compound & case & method & remark & interatomic potential at 1.1 Å [eV] & interatomic potential at 1.2 Å [eV] & interatomic potential at 1.3 Å [eV] & interatomic potential at 1.4 Å [eV] & interatomic potential at 1.5 Å [eV] & interatomic potential at 1.6 Å [eV] \\
\hline
isolated Ar⁰–As⁰ atom pair & lowest electronic state found, relative to the separated-atom limit & scalar-relativistic LDA & not checked against measurements & 70.64 & 46.65 & 30.72 & 20.26 & 13.43 & 8.973 \\